Computed values

RuCl(CO)2 adsorbed on CsCl-type RuSi(110) with Ru/Si termination / rev-vdW-DF2 / smallest bond length between Ru of the adsorbate and Si of the surface: 2.30 Å / shortest Ru_ads–Ru_surf distance: 2.80 Å / smallest bond length between C of the adsorbate and Ru of the surface: 2.10 Å / smallest bond length between Cl of the adsorbate and Ru of the surface: 2.48 Å / maximum Ru-C bond length within the adsorbate: 2.00 Å / maximum C-O bond length within the adsorbate: 1.18 Å